Calculations on the etch step (*O)2SiF2 + HF(g) + HF(g) → (*O)SiF3 + *OH + HF(g) (HF breaking the Si-O back bond, with a second HF as the proton's relay) on amorphous SiO2 with 4.1 F per nm² (at the Si that starts bonded to F at 1.56, F at 1.58, O at 1.60 and O at 1.61 Å, whose 1.61 Å bond breaks, 1.45 nm² cell) with HSE06-D3(BJ)//r2SCAN+rVV10 (remark: one edge is a state of the slab's back; one patch of a glass that a learned potential made; one site of one small amorphous model; the surface is metastable, as it has a lower form) yield a lowest unoccupied orbital energy ε_LUMO of the slab relative to E_vac (post-step, any volatile product removed) of -2.08 eV.
With RPBE//r2SCAN+rVV10, we obtain for the reaction Zn(CH3)2(g) → ZnCH3* + CH3* (dissociative adsorption; ZnCH3 goes to the As atom and CH3 to the Ga atom) at two top atoms that surface each other across a trough (bare Ga and bare As) on clean GaAs(110) (1.35 nm² cell) (remark: not checked against measurements) an E_ads of the unreacted molecule (negative = bound) of 0.24 eV and an energy of the product relative to the separated reactants of 0.03 eV.
With r²SCAN, we obtain for a Zn atom (bonded to 5 O; 3.52 Å from the defect) at an O vacancy holding one H (charge +1; as H on metal; the missing O was bonded to 3 In and 1 Zn; nearest metals Zn at 1.9 Å, In at 2.1 Å, In at 2.5 Å, In at 2.6 Å and Zn at 3.5 Å) in non-crystalline In–Ga–Zn oxide with [In]:[Ga]:[Zn] = 2:1:1 (remark: such values missed their lab check; a learned potential made the glass; the sign means little, as η is near 1) a nuclear quadrupole coupling constant C_Q of ⁶⁷Zn of 7.8 MHz and a η (EFG) of 0.96.
With r2SCAN+rVV10, we obtain for a gain peak (mostly the symmetric C-H stretch of CH2 bonded to C and S) in the infrared difference spectrum (after less before, reacting groups only, field normal to the surface, 20 cm-1 line width) of the step OH* + EtSH → SEt* + H2O on hydroxylated m-HfO2(-111) with 2.3 terminal and 2.3 bridging OH groups per nm² (cell area 1.3 nm²) (remark: not checked against measurements; the product may have lower forms) an increase in infrared intensity per cell (equivalent single line of the same height) of 4.0 km/mol.
Calculations on an O atom (neighbours Ga at 1.93 Å (which has 4 O), Zn at 1.96 Å (3 O), In at 2.13 Å (5 O), In at 2.48 Å (5 O); 2.03 Å from the defect) at an O vacancy (charge +2; the missing O was bonded to 2 In and 1 Zn; nearest metals In at 1.9 Å, In at 2.3 Å, Zn at 2.4 Å, Ga at 3.4 Å and Ga at 3.5 Å) in amorphous InGaZnO4 (a-InGaZnO4) with r2SCAN ΔSCF (remark: not checked against measurements; a learned potential made the glass; includes a lasting rearrangement of the glass; without the cell's charged background, about 0.2 eV higher per unit of positive charge) yield a XPS chemical shift ΔE_b of the O 1s level relative to its mean in the defect-free film of 0.75 eV.
Calculations on the Si surface vacancy on MnP-structured RhSi(011) with Si termination (ideal bulk truncation, energetically most favorable termination) with PBEsol + transition-state theory with r2SCAN vibrations (remark: the same calculation in r2SCAN missed its lab check on pure metals' adatoms) yield a log10 of the surface-defect hopping diffusivity in cm²/s at 300 °C, transverse to [100] of -17.1, a lg(δD) for surface mass transport, δD in cm³/s, T = 100 °C, across [100], stoichiometric crystal of -50.0, a lg(δD) for surface mass transport, δD in cm³/s, T = 300 °C, across [100], stoichiometric crystal of -35.7 and a lg(δD) for surface mass transport, δD in cm³/s, T = 400 °C, across [100], stoichiometric crystal of -31.7.
Calculations on Au on Ta's site in amorphous Ta50N32O18 (mean over sites) with RPBE on r2SCAN geometries (remark: not checked against measurements; a learned potential made the glass; only 2 sites gave a value; sites were chosen for an easy hop of the host's atom) yield an activation barrier for a jump into an adjacent vacant Ta site of 2.08 eV.
With r2SCAN ΔSCF on r2SCAN+rVV10 geometries, we obtain for an N atom (bonded to 2 C and Si, and to Al of the surface; one of 2 alike) of intact adsorbed SiMe2(NMe2)2 on clean (110)-oriented NiAl surface (adsorbed at a surface density of 1.08 × 10¹⁴ per cm²) (remark: its lab check passed, but had no case like this; the hole is probably overscreened in this small cell) a BE(N 1s) relative to the Fermi edge with single-line experimental calibration of 399.87 eV.